Computed values

At the r²SCAN level, Na$_{3}$TaF$_{8}$ (C2/c) ((100) biaxial strain, ε$_{∥}$ = +2%, ε$_{⊥}$ = 0) shows an average nearest-neighbor distance ⟨d$_{NN}$⟩ of 2.083 Å, a minimum first-shell distance around F of 1.999 Å and a longest F–X distance (X = first-shell neighbor) of 2.540 Å.
At the PET-OMAD-S (machine-learned potential) level, SrCu4Sn (F-43m) (remark: without LO-TO splitting) shows a maximum zone-center phonon frequency (no LO-TO splitting) of 217 cm⁻¹.